First-principles data

Q: What does r2SCAN + Boltzmann transport with a constant mean free path give for Mg₃Pt (space group P6₃cm, No. 185) (r2SCAN structure) (remark: this method missed its lab check; may not be converged; the bands' parts of the mean Hall coefficient nearly cancel, so unequal scattering could change even its sign)?
A: The ordinary weak-field Hall coefficient at 295 K (negative if electron-like) (field along a) is 0.497 ×10⁻¹⁰ m³/C, the ordinary weak-field Hall coefficient at 295 K (negative if electron-like) (field along c) is 0.026 ×10⁻¹⁰ m³/C and the ordinary weak-field Hall coefficient at 295 K (negative if electron-like) (averaged over directions) is 0.340 ×10⁻¹⁰ m³/C.

Q: What does r2SCAN + SOC + Boltzmann transport with a constant relaxation time give for Co₂PdTa₄Se₁₂ (space group C2/m, No. 12) (r2SCAN structure, axes b < a < c) (remark: the same calculation in r2SCAN missed its lab check on Hall coefficients for a constant mean free path; without dispersion, so weakly bound layers or chains may lie too far apart; its Fermi surface is small, so slight doping could change this greatly; may not be converged; so anisotropic that a polycrystal's value can lie far from the mean; numerically unsure, as it hardly conducts in one direction)?
A: The ordinary weak-field Hall coefficient at 295 K (negative if electron-like) (averaged over directions) is -224 ×10⁻¹⁰ m³/C.